DFT results

Within HSE06 on r²SCAN geometries, an O atom (bonded to 1 Ga and 2 Zn; 2.76 Å from the defect) at interstitial H (charge +1; as a hydroxyl; nearest metals Ga at 2.5 Å, Zn at 2.7 Å, In at 2.9 Å, Ga at 3.0 Å and In at 3.0 Å) in amorphous InGaZnO4 of low density (5.24 g/cm³) (remark: such values missed their lab check; a learned potential made the glass) is found to have a C_Q(¹⁷O) of 4.98 MHz.
Within r²SCAN-D4/SMD//B3LYP-D4 with no outer waters, the aqueous conversion of [Ce(H3SiO4)(H2O)7]²⁺ (dodecahedral, doublet, ligand bound by 1 O, protonated at O ×3) to [Ce(H3SiO4)(H2O)8]²⁺ (capped square antiprismatic, doublet, ligand bound by 1 O, protonated at O ×3) (balanced by liquid water; ligand, in any protonation state: silicate) (remark: not checked against measurements; Ce's f orbital was held fixed, which can move it by several kJ/mol) is found to have a standard free energy change ΔG° at 25 °C of 11.7 kJ/mol.
atomic N adsorbed on bare α-quartz SiO2(0001), closed by siloxane bridges (coverage 0.70 per nm²) was studied in RPBE-D3//r²SCAN+rVV10 (remark: not checked against measurements; at best metastable, as a reacted form is lower in r2SCAN+rVV10), where its adsorption energy (negative if bound) equals -0.08 eV and its adsorption energy per half N2 molecule consumed, free N2 as reference equals 4.98 eV.
Within a collision-limit estimate on CCSD(T)//PBE0-D3(BJ), the gas-phase reaction MoF2 → MoF + F (remark: not checked against measurements) is found to have a log10 of an upper bound on the high-pressure rate constant in s⁻¹ at 200 °C of -40.0, a log10 of an upper bound on the high-pressure rate constant in s⁻¹ at 300 °C of -30.2 and a log10 of an upper bound on the high-pressure rate constant in s⁻¹ at 400 °C of -23.4.
Within PBEsol on r²SCAN geometries, interstitial Ir in amorphous HfSiO4 (q = 0 e, averaged over the simulation cells) (remark: not checked against measurements; a learned potential made the glass) is found to have an Em for migration 10 Å away from the lowest-energy site of 2.25 eV.
Within B2GP-PLYP-D3(BJ)//ωB97X-D3(BJ), the gas-phase dissociative ionization e⁻ + BCl2(NH3) → BCl(NH3)⁺ + Cl + 2 e⁻ (remark: not checked against measurements) is found to have a thermochemical threshold at 0 K of 10.78 eV.
Within RPBE on r²SCAN geometries, Al on Mo's site in MoP (P-6m2) (remark: not checked against measurements) is found to have a solution energy of Al relative to bulk Al and bulk Mo of 2.21 eV.
H_Si in NiSi2(111) (Si termination, depth 4.6 Å) (H sits at the side of the vacancy, whose formation is included) was studied in rev-vdW-DF2 (remark: this method missed its lab check on pure metals), where its substitution energy (H taken from gaseous ½ H2, Si returned to solid Si) equals 1.05 eV.
gaseous GeH2Cl2⁻ (doublet, anion of: dichlorogermane) was studied in ωB97X-D3(BJ), where its net atomic charge of germanium in the Hirshfeld scheme equals 0.07 e, its Hirshfeld charge per H atom equals -0.10 e, its Hirshfeld charge per Cl atom equals -0.44 e, its Hirshfeld spin population on the Ge atom equals 0.59, its per-atom H Hirshfeld spin population equals 0.04 and its per-atom Cl Hirshfeld spin population equals 0.16.
A surface Ti atom (bonded to 5 N, and to Cl of the adsorbate; 0.1 Å below the adsorbate-free surface's top heavy atom; one of 3 alike) beside reacted SiHCl3 (split into Cl2HSi (on Ti) and Cl (on Ti)) on clean TiN(100) surface (coverage = 0.86/nm2) was studied in r²SCAN ΔSCF on r²SCAN+rVV10 geometries (remark: its lab check passed, but had no case like this; its calibration, in a metal, may not carry over; other products may be lower), where its EB(Ti 2p3/2) (EF = 0, calibrated to one experimental line) equals 454.97 eV.
Within RPBE//PBE0-D3(BJ), the gas-phase reaction Sc(Me-amd)3 → Sc(CH3NC(CH3)NCH2)(Me-amd) + HMe-amd (HMe-amd: N,N'-dimethylacetamidine, Me-amd: N,N'-dimethylacetamidinate) (remark: not checked against measurements) is found to have a heat of reaction, ΔH, at 298 K of 223.8 kJ/mol.
The reaction Si3H8(g) → SiH(SiH3)2* + H* (dissociative adsorption) at two bonded surface atoms (bare Ge and bare Ge) on otherwise H-saturated Ge(110) (1.36 nm² slab cell) was studied in RPBE//r²SCAN+rVV10 (remark: r2SCAN+rVV10 missed its lab check on barriers), where its activation energy from the adsorbed state equals 0.73 eV, its ΔE‡ measured from the infinitely separated reactants equals 1.04 eV, its reverse activation energy equals 1.68 eV and its overall reaction barrier, maximum energy rise from any state to a subsequent state equals 1.04 eV.
Within r²SCAN with HSE06 band edges, interstitial B in zinc-blende CdS (F-43m) (in the growth that favours it most, with chemical potentials relative to the elements of -0.1 eV for B) (remark: a lower state may be missing; not checked against measurements) is found to have a defect formation energy at the valence band maximum (q = +1) of 1.79 eV, a defect formation energy at the valence band maximum (q = 0) of 3.84 eV and a defect formation energy at the valence band maximum (q = -1) of 6.34 eV.
Within LDA, ZrO2 in the tetragonal P42/nmc structure with Ca replacing 3.12% of the cations, charge-balanced by vacancies on 1.56% of the O sites (on a (001) polar-phase template at -3% epitaxial strain, in its own energetically favored orientation, one Zr31CaO63 quasirandom configuration) (remark: the same calculation in r2SCAN+rVV10 missed its lab check) is found to have an average clamped static dielectric constant of 32.7, a static relative permittivity perpendicular to the film (constant strain, fourfold axis normal to the film) of 20.9, a lowest principal low-frequency permittivity at constant strain, electronic plus ionic of 20.9, an intermediate principal component of the static permittivity tensor (clamped) of 35.9 and a highest principal static relative permittivity at constant strain of 41.3.
Within transition-state theory on optB88-vdW//r²SCAN+rVV10, thiophene adsorbed on clean W(110) (1.13 nm² slab cell, gas phase at 10 Pa) (remark: not checked against measurements) is found to have a log₁₀ of the equilibrium fractional surface coverage of the undissociated molecule at 250 °C, reactions excluded of 0.0.
Within RPBE//rev-vdW-DF2, Mo(110) with adsorbed BF (remark: the same calculation in rev-vdW-DF2 missed its lab check) is found to have a ΔEf (vs. BH3(g), HF(g), H2(g)) of -2.25 eV.
the gas-phase dissociative ionization e⁻ + Mo(EtCp)2H → Mo(EtCp)2 + H⁺ + 2 e⁻ was studied in r²SCAN-D4//ωB97X-D3(BJ) (remark: not checked against measurements), where its thermochemical threshold at 0 K equals 16.27 eV.
A free-standing (100) slab, 1.27 nm thick, of cobalt aluminide (Pm-3m) (9 atomic planes, top and bottom surfaces terminated by aluminum) was studied in GGA-PBEsol (remark: not checked against measurements), where its excess energy with respect to bulk at 0 K with metallic aluminum as the reference for surplus atoms equals 0.167 eV/atom and its excess energy per unit nominal surface area at 0 K with metallic aluminum as the reference for surplus atoms equals 1.51 J/m^2.
Within ωB97M-V//r²SCAN+rVV10, the reaction Zr* + Htfac(g) → Zr(tfac)* + H* (on O) (tfac = trifluoroacetylacetonate) at a top Zr atom (originally bonded to 6 O) on clean (-111)-oriented slab of monoclinic ZrO2 (lateral cell area of 1.33 nm²) (remark: not checked against measurements) is found to have a reaction energy of the ligand's uptake of -2.99 eV.
gaseous Fe(NO) (name: nitrosyliron) was studied in ωB97M-V//ωB97X-D3(BJ) (remark: not checked against measurements; a ground state's spin is unsure; spin-contaminated), where its vertical IP equals 7.17 eV, its adiabatic ionization energy equals 7.07 eV, its vertical electron affinity equals 1.38 eV and its adiabatic electron affinity Eea equals 1.44 eV.
the 4-formula-unit SrTiO3 perovskite supercell with 3 Ba substituted for Sr (lowest arrangement found, (110) film clamped to the lattice of SrRuO3, space group Pmm2, pseudocubic axes a ≤ b) was studied in GGA-PBEsol (remark: not checked against measurements; for one orientation of the dopants; the cell is polar, so this may be a frozen ferroelectric's response; omits the quantum motion that keeps real SrTiO3 non-polar; includes local shifts around the defects), where its P_ionic from formal oxidation states equals 19.3 μC/cm².
interstitial H in amorphous In-Ga-Zn oxide (In:Ga:Zn = 4:2:3) (mean over samples) was studied in HSE06 + transition-state theory with r²SCAN prefactors (remark: a learned potential made the glass; the activation energy is too high, to judge by measurements), where its Ea of defect diffusion in charge state +1, 100–400 °C equals 1.45 eV.
The N_Si–Sb_Si complex in diamond cubic silicon (charge 0, C3v symmetry, local vibrational mode: the only one, 2-fold degenerate) was studied in HSE06 at r²SCAN's lattice, where its harmonic wavenumber for a supercell of 64 lattice sites with single-k-point sampling equals 701 cm⁻¹.
Within GGA-PBEsol, the 8-formula-unit SrTiO3 perovskite supercell with 4 Ca substituted for Sr (one SQS supercell at zero stress, Pmm2 symmetry, apc ≤ bpc ≤ cpc) (remark: not checked against measurements) is found to have a length of lattice vector a of 3.832 angstrom, a lattice parameter b of 3.839 angstrom, a c lattice parameter of 3.918 angstrom and a formula-unit volume of 57.65 Å³.
A Ga atom (bonded to 4 O; 3.78 Å from the defect) at an O vacancy holding two H (charge +2; as one H on metal and a hydroxyl; the missing O was bonded to 2 Ga and 1 Zn; nearest metals Ga at 1.8 Å, Ga at 1.9 Å, Zn at 2.3 Å, Zn at 2.7 Å and Zn at 3.6 Å) in amorphous Ga-Zn-O with Ga:Zn = 1:2 was studied in r²SCAN (remark: not checked against measurements; a learned potential made the glass; without the cell's charged background, about 0.2 eV higher per unit of positive charge; with the core hole its sign may differ), where its Ga 1s binding energy shift in the initial-state approximation, relative to the Ga mean in the pristine film equals 0.55 eV and its Ga 1s BE shift (initial state only, same atom, defective minus pristine) equals 0.20 eV.
Within r²SCAN+rVV10 with PBEsol's Born charges and ε∞, perovskite-phase BaSnO3 ((001) film at 0% biaxial strain, space group Pm-3m, pseudocubic axes a ≤ b, single domain at 0 K and fixed strain) (remark: not checked against measurements) is found to have a secant permittivity along the film normal between ±1 MV/cm of 18.3, a field-induced polarization perpendicular to the film at 1 MV/cm of 1.53 μC/cm² and a dielectric energy storage density under a field of 1 MV/cm perpendicular to the film of 0.76 J/cm³.
Within r²SCAN-D4//ωB97X-D3(BJ), the gas-phase dissociative ionization e⁻ + ZrCp(OH)2 → ZrCp(OH) + OH⁺ + 2 e⁻ (remark: not checked against measurements) is found to have a thermochemical threshold at 0 K of 18.32 eV.
An O atom (bonded to 1 In, 1 Ga and 1 Zn; 3.23 Å from the defect) at interstitial H (charge -1; as a hydroxyl; nearest metals Ga at 2.5 Å, Ga at 2.6 Å, Ga at 2.9 Å, Ga at 3.0 Å and Zn at 3.2 Å) in amorphous phase of In-Ga-Zn-O with 1:2:1 cation stoichiometry was studied in r²SCAN (remark: such values missed their lab check; a learned potential made the glass; metals trap two of the electrons, and in HSE06 such forms are almost never as stable as charge +1), where its C_Q(¹⁷O) equals 4.65 MHz and its EFG tensor asymmetry equals 0.41.
Within r²SCAN, an O atom (bonded to 2 In, 1 Ga and 1 Zn at 1.90 to 2.23 Å) in amorphous phase of In-Ga-Zn-O with 5:1:3 cation stoichiometry (defect-free quenched configuration #4) (remark: such values missed their lab check; a learned potential made the glass) is found to have a C_Q(¹⁷O) of 2.14 MHz and an EFG tensor asymmetry of 0.69.
Within RPBE, a Rh_Co center in fluorite-type cobalt disilicide (Fm-3m) (remark: not checked against measurements) is found to have a defect relaxation volume of 6.9 Å³, a biaxial strain coefficient of the formation energy, (001) plane, tensile strain positive of -55 meV/% and a slope of defect formation energy vs. axial tensile strain, uniaxial stress in the [100] direction of -17 meV/%.
the reaction Ru(EtCp)2* → Ru(EtCp)* + (EtCp)* on Ru(0001) precovered with 10.1 H per nm² (simulation cell of 1.59 nm² in the surface plane) was studied in harmonic transition-state theory on optB88-vdW//rev-vdW-DF2 (remark: the same calculation in rev-vdW-DF2 missed its lab check on clean surfaces' barriers; the search may have missed a lower arrangement of the layer; DFT didn't follow the whole path; may be too fast, as any rise to the separated fragments isn't counted), where its log10 of the forward rate constant in s⁻¹ at 200 °C equals -2.2, its log10 of the forward rate constant in s⁻¹ at 300 °C equals 0.5 and its log10 of the forward rate constant in s⁻¹ at 400 °C equals 2.4.
Within r²SCAN+rVV10, an unsupported (100) nanosheet comprising 6 cationic layers of orthorhombic Pca21-Hf0.5Zr0.5O2 (polar c axis, alternating Hf/Zr planes, 1 × (O → NH) per 26 Å² surface cell on each side) (remark: not checked against measurements) is found to have an average cation Bader charge in cation layer 1 (counted from the positive polar surface) of 2.55 e, an average cation Bader charge in cation layer 2 (counted from the positive polar surface) of 2.66 e, an average cation Bader charge in cation layer 3 (counted from the positive polar surface) of 2.67 e, an average cation Bader charge in cation layer 4 (counted from the positive polar surface) of 2.67 e, an average cation Bader charge in cation layer 5 (counted from the positive polar surface) of 2.66 e and an average cation Bader charge in cation layer 6 (counted from the positive polar surface) of 2.55 e.